SevenNet-0 (machine-learned potential) predicts that B2 MnAu has a maximum zone-centre vibrational frequency of the computational cell of 150.9 1/cm.
DFT (PBEsol) predicts that simple cubic tin has a maximum zone-centre vibrational frequency of the computational cell of 119.0 1/cm.
SevenNet-0 (machine-learned potential) gives rhombohedral TiFeO$_3$ (space group R3m, No. 160) a maximum zone-centre vibrational frequency of the computational cell of 862.9 1/cm.
rev-vdW-DF2 gives orthorhombic molybdenum pentoxide (Mo$_2$O$_5$) (space group Cmmm, No. 65) a maximum zone-centre vibrational frequency of the computational cell of 716.8 1/cm.
PET-OMat-S (machine-learned potential) predicts that a freestanding sheet of nickel(II) oxide (NiO) has a maximum zone-centre vibrational frequency of the computational cell of 584.8 1/cm.
SevenNet-0 (machine-learned potential) gives orthorhombic Ba$_2$Si$_3$Ge (space group C222$_1$, No. 20) a maximum zone-centre vibrational frequency of the computational cell of 341.4 1/cm and a ΔE vs. Imm2 order of -10.14 meV per atom.
PET-MAD-S 1.6 (machine-learned potential) predicts that tetragonal AuInTe$_2$ (space group I4/mcm, No. 140) (remark: doubtful: it relaxed to a cell whose proportions differ from the given one's by over 8%) has a maximum zone-centre vibrational frequency of the computational cell of 192.1 1/cm.
PET-OMat-S (machine-learned potential) predicts that rhombohedral gallium fluoride has a maximum zone-centre vibrational frequency of the computational cell of 620.7 1/cm.
MACE-MPA-0 (machine-learned potential) gives orthorhombic CaSnO$_2$ (space group Pmma, No. 51) a maximum zone-centre vibrational frequency of the computational cell of 381.1 1/cm.
SevenNet-l3i5 (machine-learned potential) predicts that orthorhombic ScInAl$_2$N$_4$ (space group Imma, No. 74) (Imma order with 62% unlike pairs) has a maximum zone-centre vibrational frequency of the computational cell of 677.4 1/cm and a ΔE vs. P2/m order of 48.17 meV per atom.
PET-OMat-S (machine-learned potential) gives orthorhombic Nd$_2$PtO$_4$ (space group Fmmm, No. 69) a maximum zone-centre vibrational frequency of the computational cell of 844.3 1/cm.
SevenNet-l3i5 (machine-learned potential) gives MnFe2Al (space group I4/mmm) (+0.75% biaxial strain in the (100) plane) a maximum zone-centre vibrational frequency of the computational cell of 401.9 1/cm, a strain-induced change in total energy of 1.298 meV per atom and a half-trace of the in-plane stress tensor (compression negative) of 2.383 GPa.
PET-OMat-S (machine-learned potential) predicts that orthorhombic SrAl$_3$Ga (space group Cmme, No. 67) has a maximum zone-centre vibrational frequency of the computational cell of 354.2 1/cm and a ΔE vs. I-4m2 order of -3.201 meV per atom.
MACE-MPA-0 (machine-learned potential) predicts that cubic platinum monogermanide (PtGe) (space group P2$_1$3, No. 198) has a maximum zone-centre vibrational frequency of the computational cell of 158.7 1/cm.
PET-OMat-S (machine-learned potential) gives rhombohedral manganese selenide (MnSe) (space group R-3m, No. 166) (at 2 GPa) a maximum zone-centre vibrational frequency of the computational cell of 173.8 1/cm.
GFN1-xTB (tight binding) predicts that orthorhombic Pb$_4$SSe$_3$ (space group Imma, No. 74) has a maximum zone-centre vibrational frequency of the computational cell of 247.5 1/cm.
r2SCAN meta-GGA gives cubic rubidium nickel fluoride (space group Pm-3m, No. 221) (on the lattice of KNiF3) a maximum zone-centre vibrational frequency of the computational cell of 533.3 1/cm and a largest single-site spin moment (m$_{max}$) of 1.699 μB.
MACE-MPA-0 (machine-learned potential) predicts that tetragonal CsRbPdHgI$_6$ (space group P4/nmm, No. 129) has a maximum zone-centre vibrational frequency of the computational cell of 187.1 1/cm and a ΔE vs. I-4m2 order of -0.250 meV per atom.
MACE-MPA-0+D3(BJ) (machine-learned potential) gives tetragonal NaBaZrBiO$_6$ (space group P4$_2$/mmc, No. 131) a maximum zone-centre vibrational frequency of the computational cell of 769.7 1/cm and a ΔE vs. F-43m order of 0.254 meV per atom.
Experimentally, unstrained FeCl2 (R-3m) has an ordered moment of 4.2 μB (for Fe, 4.2 K). rVV10 predicts that FeCl2 (space group C2/m) (on the lattice of MnCl2) has a maximum zone-centre vibrational frequency of the computational cell of 249.1 1/cm and a largest single-site spin moment (m$_{max}$) of 3.453 μB.
PET-OMat-S (machine-learned potential) predicts that MnZnS2 (space group Cm) (-0.5% biaxial strain in the (001) plane) has a maximum zone-centre vibrational frequency of the computational cell of 306.7 1/cm, a strain-induced change in total energy of 0.384 meV per atom and a half-trace of the in-plane stress tensor (compression negative) of -0.585 GPa.
DFT (PBE) predicts that tetragonal TaP$_4$ (space group P4/mmm, No. 123) has a maximum zone-centre vibrational frequency of the computational cell of 438.6 1/cm.
MEAM (force field) predicts that tetragonal iron (Fe) (space group I4/mmm, No. 139) (-3.6% biaxial strain in the (110) plane, other dimensions held) has a maximum zone-centre vibrational frequency of the computational cell of 291.1 1/cm, a strain-induced change in total energy of 42.85 meV per atom and a half-trace of the in-plane stress tensor (compression negative) of -16.95 GPa.
MACE-MPA-0+D3(BJ) (machine-learned potential) predicts that monoclinic Li$_2$TaNbO$_6$ (space group C2/c, No. 15) has a maximum zone-centre vibrational frequency of the computational cell of 737.5 1/cm and a ΔE vs. C2 order of 0.046 meV per atom.